With B3LYP-D4/C-PCM, we obtain for the saddle point for breaking the W-O bond of the WO2(OH)-OWO2OH cluster (WO3 model) by the OH⁻ anion in water (2 further explicit waters, etchant at 1 mol/L, hydrolysis; at this point: W-O breaks) a magnitude of the imaginary frequency of 46 cm-1.
With ωB97X-D3(BJ), we obtain for the TS for the abstraction YCl3 + SiCl3 → YCl2 + SiCl4 in the gas phase (doublet path) a magnitude of the imaginary frequency of 106 cm-1, a Y-Cl distance (shorter additional bond between the two reactants) of 2.68 Å, a Y-Cl Mayer bond order (shorter additional bond between the two reactants) of 0.47, a Y-Cl distance (longer additional bond between the two reactants) of 2.86 Å, a Y-Cl Mayer bond order (longer additional bond between the two reactants) of 0.29 and a total Hirshfeld charge on the first reactant's atoms of -0.08 e.
Calculations on the MoF6 + CH3SH → Mo(CH3S)F5 + HF TS (protolysis, gas phase) (singlet path) with ωB97X-D3(BJ) yield a magnitude of the imaginary frequency of 777 cm-1 and a total Hirshfeld charge on the first reactant's atoms of -0.19 e.
Calculations on the transition state of the gas-phase protolysis SiH2Cl2 + HBr → SiHBrCl2 + H2 (singlet path) with ωB97X-D3(BJ) yield a magnitude of the imaginary frequency of 822 cm-1, a Si-H distance (additional bond between the two reactants) of 1.79 Å, a Si-H Mayer bond order (additional bond between the two reactants) of 0.23 and a total Hirshfeld charge on the first reactant's atoms of 0.15 e.
With ωB97X-D3(BJ), we obtain for the transition state of the gas-phase protolysis W(CH3O)Br4 + CH3OH → W(CH3O)2Br3 + HBr (doublet path) a magnitude of the imaginary frequency of 629 cm-1, a total Hirshfeld charge on the first reactant's atoms of -0.06 e and a net spin population on the first reactant's atoms of 0.99.
With B3LYP-D4/C-PCM, we obtain for the transition state of the first step in aqueous-phase Ta-O cleavage of the Ta2O5 model compound TaO(OH)2-OTaO(OH)2 by F⁻ (3 further explicit waters, etchant at 1 mol/L, a path on which the metal first binds the new group; at this point: Ta-F forms) a magnitude of the imaginary frequency of 65 cm-1.
With ωB97X-D3(BJ), we obtain for the SiBr4 + HN(CH3)2 → SiBr3N(CH3)2 + HBr TS (protolysis, gas phase) (singlet path) a magnitude of the imaginary frequency of 95 cm-1 and a total Hirshfeld charge on the first reactant's atoms of -0.34 e.
With ωB97X-D3(BJ), we obtain for the transition state of the gas-phase ligand exchange Ir(CH2CHCH2)(CO)3 + SiH3N(CH3)2 → Ir(N(CH3)2)(CO)3 + SiH3CH2CHCH2 (singlet path) a magnitude of the imaginary frequency of 265 cm-1 and a total Hirshfeld charge on the first reactant's atoms of 0.04 e.
With ωB97X-D3(BJ), we obtain for the transition state of the gas-phase abstraction Rh(EtCp)(CO)2 + CH3 → Rh(cyclo[C(CH2CH2)CHCHCHCH])(CO)2 + CH4 (doublet path) a magnitude of the imaginary frequency of 1848 cm-1, a total Hirshfeld charge on the first reactant's atoms of 0.03 e and a net spin population on the first reactant's atoms of 0.51.
With ωB97X-D3(BJ), we obtain for the transition state of the gas-phase oxidative addition Ru(cymene) + HBr → RuH(cymene)Br (singlet path; cymene: p-cymene) (remark: spin-contaminated) a magnitude of the imaginary frequency of 539 cm-1, a total Hirshfeld charge on the first reactant's atoms of -0.12 e and a magnitude of the net spin population on the first reactant's atoms of 0.02.
With ωB97X-D3(BJ), we obtain for the transition state of the gas-phase protolysis PtH(MeCp)(CH3)2 + H2 → PtH2(MeCp)(CH3) + CH4 (singlet path) a magnitude of the imaginary frequency of 944 cm-1, a Pt-H distance (additional bond between the two reactants) of 1.67 Å, a Pt-H Mayer bond order (additional bond between the two reactants) of 0.36 and a total Hirshfeld charge on the first reactant's atoms of -0.05 e.
Calculations on the transition state of the gas-phase ligand metathesis of MoH3Cl2 with SiH4 yielding MoH4Cl and SiH3Cl (doublet path) with ωB97X-D3(BJ) yield a magnitude of the imaginary frequency of 130 cm-1, a Mo-Si distance (additional bond between the two reactants) of 3.10 Å, a Mo-Si Mayer bond order (additional bond between the two reactants) of 0.22, a total Hirshfeld charge on the first reactant's atoms of -0.01 e and a net spin population on the first reactant's atoms of 0.98.